At the optB86b-vdW level, monolayer MgCl2 on monolayer PtS2 (parallel, AbC AbC stacking) (site order bottom to top, uppercase = anion, coherently strained layers) (remark: not checked against measurements) shows an energy of the valence band top measured from the vacuum level above of -6.279 eV and a CB edge position vs. top vacuum level of -4.548 eV.

According to rev-vdW-DF2, a GaSe multilayer of 4 layers with stacking sequence AbbA, CaaC, AbbA, BccB (atomic planes listed from the bottom, A/B/C for anions and a/b/c for cations) (remark: not checked against measurements) has an energy of the valence band top measured from the vacuum level above of -5.451 eV and a CB edge position vs. top vacuum level of -4.425 eV.

According to HSE06 on r²SCAN+rVV10 geometries, a parallel bilayer of boron phosphide in Ab Bc stacking (atomic planes listed from the bottom, A/B/C for anions and a/b/c for cations) (remark: not checked against measurements) has an energy of the top of the valence band measured from the vacuum level on the upper side, at 0.97 of the distance from Γ to K of -5.337 eV, a wavefunction weight on layer 1 from the bottom at the valence band edge Ev of 89 %, a wavefunction weight on layer 2 from the bottom at the valence band edge Ev of 11 %, a CB edge position (K point) vs. top vacuum level of -4.144 eV, a layer-resolved CBM weight (layer 1, numbered bottom to top) of 0.00 % and a layer-resolved CBM weight (layer 2, numbered bottom to top) of 100 %.

At the optB86b-vdW level, SnSSe/SnSe2 heterobilayer (top/bottom) in AbC/AcB stacking, upper layer Se-Sn-S bottom to top (site order bottom to top, uppercase = anion, coherently strained layers) (remark: not checked against measurements) shows an energy of the valence band top measured from the vacuum level above of -6.302 eV and a CB edge position vs. top vacuum level of -5.689 eV.

According to DFT (r2SCAN), α-In2Se3-type Al2S2Se QL, atomic order S-Al-Se-Al-S (bottom first) (relaxed from a polar seed structure with metal-anion tetrahedra below and octahedra above) (remark: not checked against measurements; another form is lower than the polar one) has an energy of the valence band top measured from the vacuum level above of -6.959 eV and a CB edge position vs. top vacuum level of -5.143 eV.

According to r²SCAN+rVV10, a bilayer of GaSe-type GaInSe2 (Se-Ga-In-Se from the bottom) in AbbA CbbC stacking (atomic planes listed from the bottom, A/B/C for anions and a/b/c for cations) (remark: not checked against measurements) has an energy of the top of the valence band measured from the vacuum level on the upper side, at 0.18 of the distance from Γ to K of -6.079 eV, a wavefunction weight on layer 1 from the bottom at the valence band edge Ev of 34 %, a wavefunction weight on layer 2 from the bottom at the valence band edge Ev of 66 %, an EC(Γ) − E_vac,top of -4.618 eV, a layer-resolved CBM weight (layer 1, numbered bottom to top) of 70 % and a layer-resolved CBM weight (layer 2, numbered bottom to top) of 30 %.

According to DFT (LDA), a bilayer of GaSe-type Ga2SSe (S-Ga-Ga-Se from the bottom) on ZrS2 in AbC AccA stacking (site order bottom to top, uppercase = anion, coherently strained layers) (remark: not checked against measurements) has an energy of the valence band top measured from the vacuum level above of -5.947 eV and a CB edge position vs. top vacuum level of -5.300 eV.

According to DFT (LDA), a bilayer of GaSe-type GaInS2 (S-In-Ga-S from the bottom) on HfSe2 in AbC BccB stacking (site order bottom to top, uppercase = anion, coherently strained layers) (remark: not checked against measurements) has an energy of the valence band top measured from the vacuum level above of -5.222 eV and a CB edge position vs. top vacuum level of -4.973 eV.

According to r²SCAN+rVV10, a CuInP2S6-type CuInP2Se6 monolayer (εxx = εyy = -2%, relaxed from a polar configuration, dipole along +z) (remark: not checked against measurements) has a valence-band maximum (VBM) at Γ vs. vacuum above the slab of -5.422 eV and an EC(Γ) − E_vac,top of -3.903 eV.

At the DFT (LDA) level, the AbbA CbA-stacked PtSSe/GaS heterobilayer with PtSSe on top (S-Pt-Se from the bottom) (site order bottom to top, uppercase = anion, coherently strained layers) (remark: not checked against measurements) shows an energy of the valence band top measured from the vacuum level above of -5.260 eV and a CB edge position vs. top vacuum level of -4.300 eV.

According to rev-vdW-DF2, a bilayer of GaSe-type Ga2SSe (Se-Ga-Ga-S from the bottom) on PtSe2 in AbC BaaB stacking (site order bottom to top, uppercase = anion, coherently strained layers) (remark: not checked against measurements) has an energy of the valence band top measured from the vacuum level above of -5.776 eV and a CB edge position vs. top vacuum level of -4.638 eV.

At the r²SCAN+rVV10 level, a bilayer of SnSSe (S-Sn-Se from the bottom) on ZrSe2 in AbC BcA stacking (sites lettered from the bottom, anions in capitals, strained to a common lattice) (remark: not checked against measurements) shows a valence-band maximum (VBM) at Γ vs. vacuum above the slab of -5.702 eV, a wavefunction weight on layer 1 from the bottom at the valence band edge Ev of 100 %, a wavefunction weight on layer 2 from the bottom at the valence band edge Ev of 0.00 %, an E_CBM(M) − E_vac (top side) of -5.184 eV, a layer-resolved CBM weight (layer 1, numbered bottom to top) of 23 % and a layer-resolved CBM weight (layer 2, numbered bottom to top) of 77 %.

According to rev-vdW-DF2 with spin-orbit coupling, MgCl2 on HfS2 (antiparallel heterobilayer, AbC AcB stacking) (site order bottom to top, uppercase = anion, coherently strained layers) (remark: not checked against measurements) has a valence-band maximum (VBM) at Γ vs. vacuum above the slab of -6.367 eV, a wavefunction weight on layer 1 from the bottom at the valence band edge Ev of 100 %, a wavefunction weight on layer 2 from the bottom at the valence band edge Ev of 0.00 %, an E_CBM(M) − E_vac (top side) of -5.246 eV, a layer-resolved CBM weight (layer 1, numbered bottom to top) of 100 % and a layer-resolved CBM weight (layer 2, numbered bottom to top) of 0.00 %.

At the optB86b-vdW level, a bilayer of BiTeBr (Te-Bi-Br from the bottom) on BiTeBr (Br-Bi-Te from the bottom) in AcB CaB stacking (atomic planes listed from the bottom, A/B/C for anions and a/b/c for cations) (remark: not checked against measurements) shows an energy of the valence band top measured from the vacuum level above of -6.231 eV and a CB edge position vs. top vacuum level of -5.010 eV.

According to r²SCAN+rVV10, a 4-layer stack of GaS in AbbA BccB CbbC BaaB stacking (sites lettered from the bottom, anions in capitals) (remark: not checked against measurements) has an energy of the top of the valence band measured from the vacuum level on the upper side, at 0.07 of the distance from Γ to K of -5.981 eV, a wavefunction weight on layer 1 from the bottom at the valence band edge Ev of 13 %, a wavefunction weight on layer 2 from the bottom at the valence band edge Ev of 36 %, a wavefunction weight on layer 3 from the bottom at the valence band edge Ev of 37 %, a wavefunction weight on layer 4 from the bottom at the valence band edge Ev of 14 % and an E_CBM(M) − E_vac (top side) of -3.910 eV.

At the HSE06 on r²SCAN+rVV10 geometries level, a bilayer of GaSe-type GaInSe2 (Se-In-Ga-Se from the bottom) on ZrSe2 in AbC BaaB stacking (sites lettered from the bottom, anions in capitals, strained to a common lattice) (remark: not checked against measurements) shows a valence-band maximum (VBM) at Γ vs. vacuum above the slab of -6.031 eV, a wavefunction weight on layer 1 from the bottom at the valence band edge Ev of 97 %, a wavefunction weight on layer 2 from the bottom at the valence band edge Ev of 3 %, an E_CBM(M) − E_vac (top side) of -4.715 eV, a layer-resolved CBM weight (layer 1, numbered bottom to top) of 99 % and a layer-resolved CBM weight (layer 2, numbered bottom to top) of 1 %.

According to optB86b-vdW, an AP-stacked heterobilayer of GaSe-structured AlSe over ZrS2 with the AbC AccA stacking sequence (site order bottom to top, uppercase = anion, coherently strained layers) (remark: not checked against measurements) has an energy of the valence band top measured from the vacuum level above of -6.009 eV and a CB edge position vs. top vacuum level of -5.314 eV.

According to DFT (LDA), an α-In2Se3-type monolayer of Ga2SeTe2 (Se-Ga-Te-Ga-Te from the bottom) (the polar form is the one with its fourfold metal below, in the reversed form with its fourfold metal above, on the polar form's lattice) (remark: not checked against measurements) has an energy of the valence band top measured from the vacuum level above of -4.220 eV and a CB edge position vs. top vacuum level of -4.058 eV.

At the r²SCAN+rVV10 level, SnS-type SiGeS2 monolayer, SiS side up and GeS side down (polar initial guess, then relaxed) (remark: not checked against measurements; another form is lower than the polar one) shows a valence-band maximum (VBM) at Γ vs. vacuum above the slab of -5.724 eV and a vacuum-aligned CBM at fractional position 0.80 along Γ→Y (top-side vacuum reference) of -4.009 eV.

According to optB86b-vdW, parallel bilayer MgCl2 with AbC BcA stacking (atomic planes listed from the bottom, A/B/C for anions and a/b/c for cations) (remark: not checked against measurements) has an energy of the valence band top measured from the vacuum level above of -8.295 eV and a CB edge position vs. top vacuum level of -2.441 eV.

At the r²SCAN+rVV10 level, a bilayer of GaSe-type In2SeTe (Se-In-In-Te from the bottom) in AbbA BccB stacking (atomic planes listed from the bottom, A/B/C for anions and a/b/c for cations) (remark: not checked against measurements) shows an energy of the top of the valence band measured from the vacuum level on the upper side, at 0.15 of the distance from Γ to K of -5.352 eV, a wavefunction weight on layer 1 from the bottom at the valence band edge Ev of 60 %, a wavefunction weight on layer 2 from the bottom at the valence band edge Ev of 40 %, an EC(Γ) − E_vac,top of -4.136 eV, a layer-resolved CBM weight (layer 1, numbered bottom to top) of 32 % and a layer-resolved CBM weight (layer 2, numbered bottom to top) of 68 %.

At the HSE06 on r²SCAN+rVV10 geometries level, an SnS-type monolayer of SnGeTe2 (Ge and Te above, Sn and Te below) (relaxed from a polar start) (remark: not checked against measurements) shows a valence-band maximum (VBM) referenced to the upper vacuum level, located 0.80 of the way along Γ→X of -4.575 eV and a conduction band minimum relative to the vacuum above (at 0.12 of the way from Y to S) of -3.400 eV.

According to optB86b-vdW, bilayer Al2Se3 in the α-In2Se3 structure with oppositely polarized layers (octahedral sides inward, AbBcA BaCcB stacking) (atomic planes listed from the bottom, A/B/C for anions and a/b/c for cations) (remark: not checked against measurements) has an energy of the valence band top measured from the vacuum level above of -4.794 eV and a CB edge position vs. top vacuum level of -3.204 eV.

According to optB86b-vdW, an antiparallel bilayer of H-WTe2 on HfS2 in AbC AcA stacking (site order bottom to top, uppercase = anion, coherently strained layers) (remark: not checked against measurements; rough, as the gap is nearly or fully closed) has an energy of the valence band top measured from the vacuum level above of -4.910 eV and a CB edge position vs. top vacuum level of -4.927 eV.

At the r²SCAN+rVV10 level, a 6-layer stack of BN in Ab Bc Ab Ca Bc Ca stacking (atomic planes listed from the bottom, A/B/C for anions and a/b/c for cations) (remark: not checked against measurements) shows an energy of the top of the valence band measured from the vacuum level on the upper side, at 0.95 of the distance from Γ to K of -6.019 eV, a wavefunction weight on layer 1 from the bottom at the valence band edge Ev of 0.00 %, a wavefunction weight on layer 2 from the bottom at the valence band edge Ev of 0.00 %, a wavefunction weight on layer 3 from the bottom at the valence band edge Ev of 0.00 %, a wavefunction weight on layer 4 from the bottom at the valence band edge Ev of 7 % and a wavefunction weight on layer 5 from the bottom at the valence band edge Ev of 79 %.